Calculated properties

compound  symmetry  functional  electronic density of states near the Fermi level (within about 0.2 eV) [states/eV per atom]  avg. Fermi velocity v_F [10⁵ m/s]
HfOsCoGa  F-43m  mBEEF  0.206  1.962